{"compound": "tetragonal Nb₅W₃C₈", "space_group": "#139", "method": "RPBE", "remark": "doubtful: the cell and its end members may not have kept one structure", "mixing energy relative to NbC and WC in the Fm3̄m structure [meV per atom]": -10.67}
{"compound": "tetragonal NbWC₂", "space_group": "#123", "method": "r2SCAN meta-GGA", "remark": "doubtful: it includes the strain energy of another functional's geometry", "mixing energy relative to NbC and WC in the Fm3̄m structure [meV per atom]": -13.69}